At the RPBE//r²SCAN+rVV10 level, the reaction Si-H* + InMe2(dmp) → Si-InMe(dmp)* + CH4 (ligand exchange on a hydrogen-ended surface; dmp = 3-dimethylaminopropyl) on Si(100)-(2×1), with one H on each dimer atom (1.18 nm² cell) (remark: not checked against measurements; includes a rearrangement after desorption) shows a desorption energy of the gaseous product of -0.63 eV.
At the r²SCAN level, a Zn atom (bonded to 5 O; 3.53 Å from the defect) at interstitial H (charge -1; as H on metal; nearest metals Zn at 1.6 Å, Zn at 1.8 Å, Ga at 3.1 Å, Ga at 3.2 Å and Zn at 3.3 Å) in amorphous gallium zinc oxide with an atomic Ga:Zn ratio of 1:1 (remark: such values missed their lab check; a learned potential made the glass; usually not the lowest form at this charge) shows a quadrupole coupling C_Q of ⁶⁷Zn of 17.2 MHz and a field-gradient asymmetry η of 0.75.
At the r²SCAN level, an In atom (bonded to 5 O; 2.65 Å from the defect) at an O vacancy with one H 2.8 Å away (charge -1; as H on metal; the missing O was bonded to 2 Ga and 2 Zn; the metals nearest to the vacant site are Ga at 1.5 Å, Ga at 1.6 Å, Zn at 2.5 Å, Zn at 2.8 Å and Ga at 3.6 Å) in amorphous InGaZnO4 of low density (5.24 g/cm³) (remark: such values missed their lab check, which had only other elements; a learned potential made the glass; metals trap two of the electrons, and in HSE06 such forms are almost never as stable as charge +1) shows a quadrupole coupling C_Q of ¹¹⁵In of 220 MHz and a field-gradient asymmetry η of 0.59.
At the r²SCAN level, the F-Zr pair (F_O–Zr_Hf) in monoclinic hafnium dioxide (charge +1, on the O site with 3 Hf at 2.04 to 2.14 Å) (remark: such values missed their lab check) shows an initial-state O 1s binding-energy shift from the perfect crystal (one atom 2.0 Å from the defect's centre, the lower in value of 2 sorts there) of 0.31 eV, an initial-state O 1s binding-energy shift from the perfect crystal (one atom 2.0 Å from the defect's centre, the higher in value of 2 sorts there) of 0.39 eV, an initial-state O 1s binding-energy shift from the perfect crystal (one atom 2.2 Å from the defect's centre) of 0.27 eV, an initial-state O 1s binding-energy shift from the perfect crystal (one atom 2.4 Å from the defect's centre) of 0.24 eV, an initial-state O 1s binding-energy shift from the perfect crystal (mean over 2 atoms 3.1 Å from the defect's centre) of 0.26 eV and an initial-state O 1s binding-energy shift from the perfect crystal (one atom 3.2 Å from the defect's centre, the lower in value of 2 sorts there) of 0.21 eV.
According to RPBE//rev-vdW-DF2, the reaction CuCl* → Cu* + Cl* on Al/Cu-terminated θ-CuAl2(101) (remark: this method puts whole depositions too far uphill) has a reaction energy (each species adsorbed separately) of -0.19 eV.
According to DD-RSH-CAM, a Mo interstitial (Moᵢ) in rhombohedral barium titanium oxide (remark: a lower state may be missing; less sure for a partly filled d or f shell; a charge may not be stable; this method missed its lab check) has a transition level above valence band (+2/+1) of 3.64 eV, a transition level below conduction band (+2/+1) of 1.55 eV, a transition level above valence band (+1/0) of 3.98 eV, a transition level below conduction band (+1/0) of 1.21 eV, a transition level above valence band (0/-1) of 4.06 eV and a transition level below conduction band (0/-1) of 1.14 eV.
According to r²SCAN+rVV10, SiF₄ on a Si₀.₅Ge₀.₅(100) slab with Si-bound OH and Ge-bound H on each dimer, on alternating sides of the row (coverage 0.82 per nm², intact) (remark: one random arrangement of the alloy) has a net Bader charge on the adsorbate of -0.06 e and a vacuum level shift on adsorption of 0.13 eV.
According to HSE, Hf on Si's site near the interface of monoclinic HfO2(001) on amorphous SiO2 (1.6 Å into the amorphous SiO2 from interface 2, at a site bonded to 4 O) (remark: one site in one model; its depth differs with its charge; this method missed its lab check) has an isotropic O-17 hyperfine coupling of the atom with the most spin (charge state +1) of -42.0 MHz.
According to HISS, interstitial hydrogen close to the interface between pseudomorphic In₀.₅Ga₀.₅P and GaAs(001) (0.4 Å into the GaAs from interface 1, bonded to 1 P at charge +1, bonded to 1 Ga at charge -1) (remark: one site in one model; its depth differs with its charge; the same calculation in HSE06 missed its lab check) has an effective correlation energy U (charge 0) of -0.82 eV.
According to rev-vdW-DF2//r²SCAN+rVV10, the reaction Sc* + 3 F* + 3 Si(CH3)3(OCH3)(g) → Sc vacancy + Sc(OCH3)3(g) + 3 SiF(CH3)3(g) at a top Sc atom (originally bonded to 6 F) on sixfold-coordinated site on ScF₃(100) (1.62 nm² cell) (remark: r2SCAN+rVV10 missed its lab check on which materials etch; includes a rearrangement of the surface; the vacancy's form may be peculiar to r2SCAN+rVV10) has an overall reaction energy per atom removed of 4.37 eV.
At the r²SCAN ΔSCF level, Si on Sb's site next to a vacancy of Sb in zinc-blende GaSb [F-43m] (charge 0, atom: Sb with 4 Ga at 2.61 to 2.68 Å, 4.4 Å from the defect) (remark: such values missed their lab check, which had only other elements; one k-point can split like atoms by about 0.3 eV) shows a core-level Sb 3d binding-energy shift (relative to the perfect crystal) of 0.12 eV, an initial-state part of the Sb 3d shift (relative to the perfect crystal) of 0.13 eV and a final-state (screening) part of the Sb 3d shift (relative to the perfect crystal) of -0.01 eV.
At the HSE06+D3(BJ) level, a vacant O site near the amorphous Al₂O₃/monolayer WSe₂ interface (5.8 Å into the amorphous Al2O3 from interface 1, at a site bonded to 4 Al) (remark: one site in one model; one charge is only metastable; the glass itself may hold the carrier; an unsure charge correction; a lower structure may be missing; this method missed its lab check; includes rebonding) shows a vertical level above valence band of monolayer WSe2 (charge +1 to +2) of -0.11 eV, a relaxation energy after the vertical transition (charge +1 to +2) of 2.80 eV and a mass-weighted displacement ΔQ between the charge states (+2/+1) of 8.9 amu^½ Å.
According to r²SCAN+rVV10//rev-vdW-DF2, the reaction Si2H6* → 2 SiH3* on Si-terminated PtSi(011) (axes b < a < c) precovered with 5.1 F per nm² (1.58 nm² cell) (remark: not checked against measurements; it may split as it lands) has a reaction energy (each species adsorbed separately) of -0.56 eV.
According to HSE06-D3//r²SCAN+rVV10, GaMe3 adsorbed on bare tetragonal SrTiO3(001), TiO2-ended (coverage 0.83 per nm², intact) (remark: not checked against measurements; the real surface's reconstruction is left out) has an adsorption energy (negative if bound) of -1.71 eV.
At the rev-vdW-DF2 level, the elementary step HCN* → CN* + H* on the Si-terminated (110) surface of Mo₃Si at a preadsorbed Si coverage of 17.7 nm⁻² (1.35 nm² cell) (remark: the surface itself rearranges; the search may have missed a lower arrangement of the layer; the saddle is mainly another motion than the bond's breaking) shows a C-H distance in the transition state (breaking bond) of 1.10 Å, a magnitude of the transition state's imaginary frequency (rigid slab) of 454 cm-1, a net Bader charge on the adsorbate in the transition state of -0.42 e and a zero-point correction to the forward barrier of -0.10 eV.
According to r²SCAN+rVV10, Hf(NEtMe)4 adsorbed on bare GaN(10-10) (coverage 0.55 per nm², intact) (remark: not checked against measurements; partly dissociated, with a bond stretched by over 18%) has an adsorption energy (negative if bound) of -4.58 eV.
At the HSE level, a near-interface P–H complex (P on the Si site) in HfO₂/Si(001) (8.5 Å into the Si from interface 1, the upper (001) face of Si against HfO2) (remark: one site in one model) shows a net spin moment (charge state +1) of 1 μB and a largest Hirshfeld spin of one atom, on P (charge state +1) of 0.29 μB.
According to transition-state theory on r²SCAN+rVV10, the reaction Mg-O + NH3 → Mg-NH2 + H-O of one molecule with one Mg-O bond in vitreous MgSiO₃ (at one 2.09 Å bond picked as typical, with the attacked Mg bonded to 5 O, and the leaving O to 1 Si and 3 Mg at angles of 91°, 95° and 104° to the bond) (remark: not checked against measurements; a learned potential made the glass; other bonds change too; the search is unsure in glasses with a metal; includes the molecule's move from another atom, where it may react more easily; rough, as the saddle's unstable mode wasn't resolved; a higher saddle may lie on the way; no tunnelling or back reaction) has a log10 of the rate constant in s⁻¹ (once the molecule is beside the bond, 400 °C) of 9.1 and a log10 of the rate constant in s⁻¹ (once the molecule is beside the bond, 900 °C) of 10.8.
According to rev-vdW-DF2, the band of the B-O stretch of O bonded to B and Si (mixed with the symmetric B-O stretch of OH bonded to B; one mode per cell) at the reacting site before the step B-O-H* + Hf(NMe2)4 → B-O-Hf(NMe2)3* + HNMe2 (earlier: BCl3 binds at O-H and loses Cl as HCl, then H2O replaces the grafted group's Cl with OH, releasing HCl (twice)) on alpha-cristobalite SiO₂ (101) surface carrying 4.9 × 10¹⁴ single silanols/cm² (1.6 nm² cell) has a mean length of the stretching bonds of 1.364 Å.
According to rev-vdW-DF2, the reaction RhCp(CO)2* → Rh(CO)2* + (Cp)* on Rh(211) precovered with 7.9 O per nm² (1.78 nm² cell) (remark: this method missed its lab check on clean surfaces' barriers; the layer rearranges into a higher form than its reference, and a lower one may exist; an adsorbate's ring lies on the surface, and has nearly left its metal) has an activation barrier from the adsorbed reactant of 0.60 eV.
At the r²SCAN on HSE06 geometries level, the F-Si pair (F_O–Si_La) in hexagonal lanthanum(III) oxide (charge +1, spin 1/2, on the O site with 6 La at a mean 2.73 Å, about C1 symmetry, nucleus: La with 7 O at 2.33 to 2.77 Å, 6.69 Å from the atom with the most spin) (remark: this charge is never the stable one; the cell is far too small for this state) shows a net spin on the atom (in its Voronoi cell) of 0.007 electrons.
According to PBEsol ΔSCF on HSE06 geometries, a C atom (bonded to 1 C at 1.57 Å and 3 Si at 1.91 to 1.96 Å; 1.7 Å from the defect's centre; 5.2 Å into the 4H-SiC from the interface) at a Si vacancy (charge +1; spin moment 1 μB; 5.3 Å into the 4H-SiC from the interface) in a stack of SiO₂ on (11-20) 4H-SiC (remark: atoms' shifts narrowly missed their lab check; one small model of the interface; the mean of any spin-split line; atoms move off their sites) has a core-level C 1s binding-energy shift (relative to the mean line inside the 4H-SiC without the defect) of 1.02 eV.
According to r²SCAN on HSE06 geometries, Pt at a substitutional site (Pt_C) in C (carbon) [Fd-3m, no. 227] (charge -2, spin 1, about C3v symmetry, nucleus: C with 4 C at 1.51 to 1.56 Å, 3.86 Å from the atom with the most spin, mean of 3 alike) (remark: the ground state is unsure; in a test radical the isotropic part was over 25% off the all-electron value) has an isotropic ¹³C hyperfine coupling a of 8.27 MHz and an axial ¹³C hyperfine coupling b (A∥ = a + 2b) of 0.70 MHz.
According to transition-state theory with Eckart tunneling on ωB97M-V//ωB97X-D3(BJ), the gas-phase proton-transfer reaction NbCl₂F₃ + HCl → NbCl₃F₂ + HF (remark: this method missed its lab check on rates) has a log10 of the rate constant in cm³ molecule⁻¹ s⁻¹ (100 °C, high-pressure limit) of -17.9, a log10 of the rate constant in cm³ molecule⁻¹ s⁻¹ (200 °C, high-pressure limit) of -16.9, a log10 of the rate constant in cm³ molecule⁻¹ s⁻¹ (300 °C, high-pressure limit) of -16.3 and a log10 of the rate constant in cm³ molecule⁻¹ s⁻¹ (400 °C, high-pressure limit) of -15.8.
According to LAK ΔSCF on r²SCAN geometries, an O atom (bonded to 1 Al at 1.84 Å and 3 W at 2.10 to 2.21 Å; 3.3 Å from the defect's centre; 1.3 Å outside the electrode's outer plane) at an O vacancy (1.4 Å outside the electrode's outer plane) in a stack of amorphous Al₂O₃ sandwiched between W(110) electrodes with 6.2 additional O atoms/nm² (remark: atoms' shifts narrowly missed their lab check; one small model of the interface; the stack has a lower, rebuilt form; the shift's zero is unsure by a few tenths of an eV) has a core-level O 1s binding-energy shift (relative to the mean line 3 to 5.5 Å from the metal in the amorphous Al2O3 without the defect) of -0.74 eV.
According to LDA, the symmetric Σ17 (530)[001] tilt boundary in bcc Mo with Mn atoms at the interface (substituting for Mo, 3.46 solute atoms per nm²) (remark: the functionals differ on the solute's moment) has a magnetic moment of the Mn solute of 0.00 μB.
According to r²SCAN+rVV10, a metal-ferroelectric-metal stack of (001)-oriented Pca2_1 HfO₂ and Si-terminated WSi₂(001) at zero bias (8 cation planes thick, tetragonal WSi2 strained to fit the film, abrupt single-domain model, polarization counted from cubic fluorite, polarized from bottom to top, with one O moved from the film's outermost layer into the electrode at the bottom interface, one per 52 Å², neutral cell, planes counted from the interface that the polarization points away from) (remark: not checked against measurements) has a defect-induced band shift relative to the Fermi level in cation plane 1 of -0.17 eV, a defect-induced band shift relative to the Fermi level in cation plane 2 of -0.18 eV, a defect-induced band shift relative to the Fermi level in cation plane 3 of -0.16 eV, a defect-induced band shift relative to the Fermi level in cation plane 4 of -0.13 eV, a defect-induced band shift relative to the Fermi level in cation plane 5 of -0.10 eV and a defect-induced band shift relative to the Fermi level in cation plane 6 of -0.06 eV.
According to r²SCAN+rVV10 with HSE06 band edges + a hydrogenic model with r²SCAN's band mass, interstitial Au in Ge4Se3S [P-1] (an ordered alloy) (remark: a lower state may be missing; spin-orbit coupling matters here, and is left out; less sure for a partly filled d or f shell) has a transition level above valence band (+1/0) of 1.44 eV and a transition level below conduction band (+1/0) of 0.01 eV.
According to r²SCAN, an ordered alloy with Bi on 1 of 8 As sites in GaAs (gallium monoarsenide) [F-43m, no. 216] (neutral Ga8As7Bi cell of symmetry F-43m, in shear on (111) along [11-2], other stresses relaxed) has a distance between the Ga-Bi neighbours that the load stretches most (at 0% shear strain) of 2.617 Å, a distance between the Ga-Bi neighbours that the load stretches most (at 1.4% shear strain) of 2.621 Å, a distance between the Ga-Bi neighbours that the load stretches most (at 3.5% shear strain) of 2.625 Å, a distance between the Ga-Bi neighbours that the load stretches most (at 7% shear strain) of 2.631 Å, a distance between the Ga-Bi neighbours that the load stretches most (at 10.5% shear strain) of 2.640 Å and a distance between the Ga-Bi neighbours that the load stretches most (at 14% shear strain) of 2.649 Å.
At the binary-encounter-Bethe (BEB) theory on G0W0 levels//ωB97X-D3(BJ) level, gaseous OF (name: oxygen monofluoride) (remark: this method missed its lab check) shows a peak total electron-impact ionization cross section of 2.80 Å².
According to r²SCAN, an In atom (bonded to 5 O; to 6 O without the defect; 2.50 Å from the defect) at an O vacancy (charge +2; the missing O was bonded to 4 In; nearest metals In at 2.2 Å, In at 2.4 Å, In at 2.5 Å, In at 2.5 Å and In at 3.0 Å) in amorphous In-Ga-Zn-O (In:Ga:Zn = 3:2:1) (remark: not checked against measurements; a learned potential made the glass; without the cell's charged background, about 0.2 eV higher per unit of positive charge; with the core hole its sign may differ) has an initial-state In 1s binding-energy shift (relative to its element's mean in the defect-free film) of 0.21 eV and an initial-state In 1s binding-energy shift (relative to the same atom without the defect) of 0.37 eV.
At the r²SCAN-D4//rev-vdW-DF2 level, crystalline Fe(C₁₁H₁₆N)₂ (molecular crystal, space group P21212, 2 formula units per primitive cell) (remark: the same calculation in rev-vdW-DF2 missed its lab check on differences between like compounds; melting and decomposition are ignored; this method overstates metal-organics' vapor pressures, on average over tenfold) shows a log10 of the vapor pressure in Pa (25 °C) of -3.2, a log10 of the vapor pressure in Pa (150 °C) of 2.8, a log10 of the vapor pressure in Pa (200 °C) of 4.2, a log10 of the vapor pressure in Pa (250 °C) of 5.4 and a sublimation temperature at a vapor pressure of 1 Torr of 405 K.